We ran GGA-PBEsol on Au2 Si2 Y1 in I4/mmm (+6.75% shear strain between [110] and [001]) (remark: without LO-TO splitting) and found that its maximum zone-center phonon frequency (no LO-TO splitting) is 487 cm^-1.